According to LAK on r2SCAN geometries, an In atom (neighbours O at 2.10, 2.14, 2.16, 2.18 and 2.18 Å; nearest metal Ga at 3.36 Å; 3.1 Å from the defect) at interstitial H (charge 0; as H on metal; nearest metals In at 2.3 Å, Ga at 3.1 Å, In at 3.1 Å, Zn at 3.2 Å and In at 3.2 Å) in underdense amorphous InGaZnO4 of density 5.24 g/cm³ (remark: a learned potential made the glass; this form is never the stable one in HSE06) has a local s spin magnetization inside the PAW sphere of -0.002 electrons, an on-site p spin magnetisation within the PAW radius of -0.002 electrons and a local d spin magnetization in the PAW sphere of 0.000 electrons.